Simulation summary

wurtzite AlN (P63mc), Na on Al's site, charge +2, spin 1, about C3v symmetry, nucleus: Al with 4 N at 1.86 to 1.89 Å, 1.89 Å from the atom with the most spin, mean of 6 alike / PBEsol on HSE06 geometries (remark: the ground state is unsure; may be spin-contaminated) / quadrupole coupling eQVzz/h of ²⁷Al: 3.55 MHz / net spin on the atom (in its Voronoi cell): 0.000 electrons